Relaxed structures from a DFT study of W(CH3)Br4 adsorbed on W(110)

They can include metastable forms and reference structures, such as a clean host or a free molecule. Learned potentials proposed many of the starting structures, and made any amorphous part.

A slab (Br4CH3W65), relaxed in rev-vdW-DF2 with the first 32 atoms held:
73
Lattice="10.9878 0 0 -3.6626 10.3594 0 0 0 25" pbc="T T F"
W 0 0 6
W 2.747 0 6
W 5.494 0 6
W 8.241 0 6
W -0.916 2.59 6
W 1.831 2.59 6
W 4.578 2.59 6
W 7.325 2.59 6
W -1.831 5.18 6
W 0.916 5.18 6
W 3.663 5.18 6
W 6.41 5.18 6
W -2.747 7.769 6
W 0 7.769 6
W 2.747 7.769 6
W 5.494 7.769 6
W 0.916 1.295 8.243
W 3.663 1.295 8.243
W 6.41 1.295 8.243
W 9.156 1.295 8.243
W 0 3.885 8.243
W 2.747 3.885 8.243
W 5.494 3.885 8.243
W 8.241 3.885 8.243
W -0.916 6.475 8.243
W 1.831 6.475 8.243
W 4.578 6.475 8.243
W 7.325 6.475 8.243
W -1.831 9.064 8.243
W 0.916 9.064 8.243
W 3.663 9.064 8.243
W 6.41 9.064 8.243
W 5.487 0.004 10.509
W 8.245 0.01 10.508
W 10.983 0.001 10.462
W -0.905 2.588 10.493
W 1.852 2.575 10.48
W 4.583 2.592 10.499
W 7.344 2.614 10.452
W 0.921 5.17 10.493
W 3.66 5.184 10.462
W 6.401 5.191 10.489
W 9.143 5.19 10.47
W -0.017 7.743 10.452
W 2.739 7.762 10.508
W 5.476 7.782 10.489
W 8.227 7.773 10.489
W -0.916 10.355 10.499
W -0.013 3.893 12.602
W 5.464 3.957 12.633
W -1.908 9.069 12.633
W 0.922 1.307 12.676
W 9.255 1.289 12.678
W 6.469 1.407 12.683
W 2.738 3.875 12.676
W 8.219 3.915 12.66
W 1.869 6.384 12.678
W -0.951 6.486 12.66
W 4.577 6.493 12.68
W 7.351 6.456 12.651
W 0.829 8.971 12.68
W 6.392 9.06 12.681
W 3.744 1.238 12.801
W 3.579 9.123 12.758
W 5.468 0.018 14.517
Br 2.308 2.252 14.824
Br 4.981 8.131 14.823
Br 8.19 2.365 14.853
Br 0.499 7.016 14.857
C 5.504 0.061 16.649
H 5.231 1.074 17.002
H 2.87 10.202 16.995
H 1.153 9.689 17.107

A slab (Br4CH3W65), relaxed in rev-vdW-DF2 with the first 32 atoms held:
73
Lattice="10.9878 0 0 -3.6626 10.3594 0 0 0 25" pbc="T T F"
W 0 0 6
W 2.747 0 6
W 5.494 0 6
W 8.241 0 6
W -0.916 2.59 6
W 1.831 2.59 6
W 4.578 2.59 6
W 7.325 2.59 6
W -1.831 5.18 6
W 0.916 5.18 6
W 3.663 5.18 6
W 6.41 5.18 6
W -2.747 7.769 6
W 0 7.769 6
W 2.747 7.769 6
W 5.494 7.769 6
W 0.916 1.295 8.243
W 3.663 1.295 8.243
W 6.41 1.295 8.243
W 9.156 1.295 8.243
W 0 3.885 8.243
W 2.747 3.885 8.243
W 5.494 3.885 8.243
W 8.241 3.885 8.243
W -0.916 6.475 8.243
W 1.831 6.475 8.243
W 4.578 6.475 8.243
W 7.325 6.475 8.243
W -1.831 9.064 8.243
W 0.916 9.064 8.243
W 3.663 9.064 8.243
W 6.41 9.064 8.243
W -0.001 0.003 10.507
W 5.487 0.006 10.497
W 8.23 0 10.477
W 1.819 2.568 10.467
W 4.572 2.579 10.495
W 7.316 2.589 10.505
W 10.065 2.587 10.491
W 0.914 5.186 10.479
W 3.658 5.184 10.482
W 6.406 5.184 10.478
W 9.154 5.179 10.49
W -2.74 7.77 10.491
W 0.009 7.768 10.496
W 2.756 7.773 10.477
W 5.519 7.789 10.46
W -0.917 10.356 10.471
W 2.701 3.873 12.649
W 8.189 3.93 12.644
W -0.891 6.435 12.648
W 0.909 9.047 12.632
W 3.655 9.093 12.641
W 0.99 1.27 12.657
W 3.645 1.299 12.682
W 6.479 1.272 12.697
W 9.128 1.299 12.7
W -0.044 3.886 12.663
W 4.591 6.521 12.653
W 7.365 6.453 12.679
W -1.813 9.043 12.672
W 6.357 9.096 12.655
W 5.413 3.917 12.754
W 1.853 6.466 12.781
W 3.732 5.224 14.607
Br 5.193 2.023 14.839
Br -0.327 2.178 14.771
Br 7.652 8.197 14.792
Br 1.633 6.554 15.439
H 5.46 4.776 16.632
C 4.429 5.176 16.649
H 4.457 6.171 17.122
H 3.81 4.514 17.28

A slab (Br4CH3W65), relaxed in rev-vdW-DF2 with the first 32 atoms held:
73
Lattice="10.9878 0 0 -3.6626 10.3594 0 0 0 25" pbc="T T F"
W 0 0 6
W 2.747 0 6
W 5.494 0 6
W 8.241 0 6
W -0.916 2.59 6
W 1.831 2.59 6
W 4.578 2.59 6
W 7.325 2.59 6
W -1.831 5.18 6
W 0.916 5.18 6
W 3.663 5.18 6
W 6.41 5.18 6
W -2.747 7.769 6
W 0 7.769 6
W 2.747 7.769 6
W 5.494 7.769 6
W 0.916 1.295 8.243
W 3.663 1.295 8.243
W 6.41 1.295 8.243
W 9.156 1.295 8.243
W 0 3.885 8.243
W 2.747 3.885 8.243
W 5.494 3.885 8.243
W 8.241 3.885 8.243
W -0.916 6.475 8.243
W 1.831 6.475 8.243
W 4.578 6.475 8.243
W 7.325 6.475 8.243
W -1.831 9.064 8.243
W 0.916 9.064 8.243
W 3.663 9.064 8.243
W 6.41 9.064 8.243
W 5.488 0.005 10.492
W 8.233 0.017 10.472
W -0.912 2.593 10.497
W 1.83 2.571 10.492
W 4.566 2.596 10.496
W 7.32 2.599 10.49
W -1.816 5.179 10.483
W 0.913 5.167 10.485
W 3.681 5.189 10.499
W 6.424 5.193 10.472
W -2.746 7.771 10.488
W 0.008 7.758 10.481
W 2.748 7.77 10.498
W 5.483 7.776 10.5
W 7.316 10.349 10.481
W -0.925 10.35 10.484
W 9.163 1.263 12.624
W 7.328 6.494 12.64
W -1.84 9.051 12.631
W 0.877 9.056 12.628
W 6.416 9.066 12.647
W 0.907 1.266 12.682
W 3.656 1.256 12.735
W 6.428 1.29 12.688
W -0.051 3.913 12.691
W 2.744 3.881 12.713
W 5.483 3.934 12.706
W 8.269 3.88 12.674
W -0.897 6.476 12.654
W 1.812 6.489 12.676
W 4.642 6.46 12.691
W 3.646 9.121 12.684
H 3.68 0.127 14.489
W 4.116 3.104 14.769
Br 3.295 7.434 14.754
Br 1.172 2.927 14.868
Br 6.813 2.955 14.934
C 3.963 1 15.2
H 4.888 0.63 15.669
H 3.12 0.945 15.915
Br 3.894 4.503 16.788

A slab (Br4CH3W65), relaxed in rev-vdW-DF2 with the first 32 atoms held:
73
Lattice="10.9878 0 0 -3.6626 10.3594 0 0 0 25" pbc="T T F"
W 0 0 6
W 2.747 0 6
W 5.494 0 6
W 8.241 0 6
W -0.916 2.59 6
W 1.831 2.59 6
W 4.578 2.59 6
W 7.325 2.59 6
W -1.831 5.18 6
W 0.916 5.18 6
W 3.663 5.18 6
W 6.41 5.18 6
W -2.747 7.769 6
W 0 7.769 6
W 2.747 7.769 6
W 5.494 7.769 6
W 0.916 1.295 8.243
W 3.663 1.295 8.243
W 6.41 1.295 8.243
W 9.156 1.295 8.243
W 0 3.885 8.243
W 2.747 3.885 8.243
W 5.494 3.885 8.243
W 8.241 3.885 8.243
W -0.916 6.475 8.243
W 1.831 6.475 8.243
W 4.578 6.475 8.243
W 7.325 6.475 8.243
W -1.831 9.064 8.243
W 0.916 9.064 8.243
W 3.663 9.064 8.243
W 6.41 9.064 8.243
W 0.003 0.002 10.49
W 8.251 0.023 10.476
W -0.916 2.59 10.47
W 1.833 2.585 10.491
W 4.578 2.59 10.482
W 7.324 2.595 10.491
W 0.904 5.156 10.473
W 3.644 5.184 10.495
W 6.392 5.188 10.481
W 9.153 5.178 10.49
W -2.747 7.77 10.488
W 0.008 7.753 10.489
W 2.747 7.769 10.506
W 5.487 7.785 10.488
W -0.899 10.351 10.48
W 1.849 10.356 10.494
W 0.92 1.259 12.636
W 3.659 1.282 12.641
W 5.498 3.899 12.639
W 8.237 3.921 12.636
W -0.967 6.489 12.646
W 7.316 6.476 12.648
W -1.822 9.063 12.647
W 6.46 9.051 12.645
W 9.199 1.29 12.661
W 6.366 1.369 12.663
W 2.792 3.81 12.664
W -0.044 3.889 12.661
W 1.794 6.453 12.737
W 3.697 9.083 12.735
W 4.555 6.515 12.754
W 0.943 9.029 12.751
Br 7.745 0.721 14.82
Br 1.414 4.453 14.821
W 2.731 7.757 14.765
Br 4.765 6.281 15.323
Br 0.724 9.304 15.314
C 2.62 7.695 16.991
H 1.604 7.391 17.292
H 2.79 8.71 17.389
H 3.332 7.018 17.481

A slab (Br4CH3W65), relaxed in rev-vdW-DF2 with the first 32 atoms held:
73
Lattice="10.9878 0 0 -3.6626 10.3594 0 0 0 25" pbc="T T F"
W 0 0 6
W 2.747 0 6
W 5.494 0 6
W 8.241 0 6
W -0.916 2.59 6
W 1.831 2.59 6
W 4.578 2.59 6
W 7.325 2.59 6
W -1.831 5.18 6
W 0.916 5.18 6
W 3.663 5.18 6
W 6.41 5.18 6
W -2.747 7.769 6
W 0 7.769 6
W 2.747 7.769 6
W 5.494 7.769 6
W 0.916 1.295 8.243
W 3.663 1.295 8.243
W 6.41 1.295 8.243
W 9.156 1.295 8.243
W 0 3.885 8.243
W 2.747 3.885 8.243
W 5.494 3.885 8.243
W 8.241 3.885 8.243
W -0.916 6.475 8.243
W 1.831 6.475 8.243
W 4.578 6.475 8.243
W 7.325 6.475 8.243
W -1.831 9.064 8.243
W 0.916 9.064 8.243
W 3.663 9.064 8.243
W 6.41 9.064 8.243
W 2.757 0.013 10.491
W 5.492 0.001 10.499
W 1.849 2.615 10.469
W 4.582 2.604 10.483
W 7.338 2.572 10.482
W 10.064 2.591 10.481
W -1.83 5.175 10.498
W 0.91 5.19 10.491
W 3.656 5.186 10.495
W 6.42 5.168 10.488
W 5.475 7.746 10.469
W 0.001 7.784 10.491
W 2.727 7.777 10.469
W 8.221 7.764 10.501
W 4.584 10.345 10.486
W 7.323 10.347 10.487
W 6.421 1.344 12.621
W 0.929 1.359 12.636
W 5.489 3.891 12.642
W 4.581 6.452 12.62
W 3.659 1.321 12.697
W 9.214 1.286 12.729
W 2.805 3.845 12.684
W 0.02 3.897 12.67
W 8.278 3.853 12.693
W -0.948 6.484 12.665
W 1.786 6.483 12.682
W 7.268 6.464 12.687
W 0.965 9.02 12.687
W 6.395 8.996 12.697
W -1.862 9.098 12.746
W 3.633 9.081 12.667
W -3.385 10.184 14.607
Br 1.527 4.766 14.806
Br 8.574 5.57 14.809
Br -0.164 10.029 14.848
Br 4.936 9.963 14.947
C -3.036 9.696 16.685
H -2.419 8.781 16.752
H 1.199 0.157 17.162
H 7.041 9.525 17.281

A slab (Br4CH3W65), relaxed in rev-vdW-DF2 with the first 32 atoms held:
73
Lattice="10.9878 0 0 -3.6626 10.3594 0 0 0 25" pbc="T T F"
W 0 0 6
W 2.747 0 6
W 5.494 0 6
W 8.241 0 6
W -0.916 2.59 6
W 1.831 2.59 6
W 4.578 2.59 6
W 7.325 2.59 6
W -1.831 5.18 6
W 0.916 5.18 6
W 3.663 5.18 6
W 6.41 5.18 6
W -2.747 7.769 6
W 0 7.769 6
W 2.747 7.769 6
W 5.494 7.769 6
W 0.916 1.295 8.243
W 3.663 1.295 8.243
W 6.41 1.295 8.243
W 9.156 1.295 8.243
W 0 3.885 8.243
W 2.747 3.885 8.243
W 5.494 3.885 8.243
W 8.241 3.885 8.243
W -0.916 6.475 8.243
W 1.831 6.475 8.243
W 4.578 6.475 8.243
W 7.325 6.475 8.243
W -1.831 9.064 8.243
W 0.916 9.064 8.243
W 3.663 9.064 8.243
W 6.41 9.064 8.243
W 8.234 0.015 10.492
W 1.813 2.565 10.467
W 4.562 2.601 10.491
W 7.303 2.606 10.499
W 10.056 2.591 10.493
W -1.828 5.174 10.499
W 0.912 5.157 10.484
W 3.665 5.178 10.472
W 6.394 5.191 10.491
W -2.733 7.763 10.484
W 0.014 7.76 10.486
W 2.767 7.78 10.484
W 5.511 7.795 10.467
W -0.905 10.349 10.484
W -3.659 10.357 10.505
W 1.838 10.358 10.499
W 0.921 1.267 12.633
W 3.671 1.25 12.638
W 9.139 1.307 12.649
W 7.37 6.482 12.638
W 6.437 9.069 12.633
W 6.402 1.304 12.655
W 2.727 3.846 12.672
W -0.044 3.891 12.689
W 8.229 3.889 12.654
W -0.91 6.483 12.66
W 1.837 6.47 12.71
W 4.608 6.506 12.673
W -1.812 9.051 12.662
W 0.91 9.057 12.66
W 3.642 9.102 12.691
W 5.44 3.922 12.796
W 3.348 5.399 14.778
C 1.413 6.759 14.912
Br 1.394 3.434 14.987
Br 4.541 7.891 14.993
H 0.401 6.367 15.135
H 1.442 7.842 15.143
Br 5.476 3.9 15.358
H 1.949 6.377 15.854
Br 3.328 5.405 17.405
